Computed values

Q: What does Tersoff (force field) give for Ge3Si in P3m1 (uniaxial [0001] strain of -1.5%)?
A: The lowest optical phonon at the zone centre (negative if imaginary) is 116.8 cm⁻¹.

Measurements on unstrained TiO2 (anatase, I41/amd) find a hole mass of 0.8 m_e.
Q: What does DFT (LDA) give for rutile TiO2 in P42/mnm ((001) plane strained biaxially by +3%)?
A: The hole mass (harmonic mean over directions) is 1.820 m_e.

Task: estimate the DFT-PBEsol result for CoNi3Ge2Si2 in Pm (+2.4% (001) biaxial strain, out-of-plane dimension fixed).
Answer: mean distance to the nearest neighbour 2.316 Å, shortest distance from Ge to its first shell of neighbours 2.339 Å and longest distance from Ge to its first shell of neighbours 2.845 Å

Q: What does PET-OMat-S+D3(BJ) (machine-learned potential) give for Zn5SeTe4 in Imm2 ((001) plane strained biaxially by +1.5%)?
A: The energy relative to the unstrained cell is 2.134 meV/atom and the mean in-plane stress, positive in tension is 0.832 GPa.